Computed values

## V_O–2H complex near the a-HfO2/a-SiO2 interface in model 2, 1.0 angstroms inside the HfO2 (amorphous) from interface 1
HISS results
remark: one site in one model; the same calculation in HSE06 missed its lab check
transition level above valence band of amorphous HfO2 (+2/0): 3.84 eV

## an O vacancy with added H near the interface of amorphous HfO2 on amorphous Al2O3, 5.5 Å into the amorphous HfO2 from interface 1
r2SCAN results
remark: one site in one model; the passivant doesn't stay bonded at the defect; includes a wider rearrangement of the stack; an unsure charge correction; the same calculation in HSE06 missed its lab check
transition level above valence band of amorphous HfO2 (+3/+1): 2.44 eV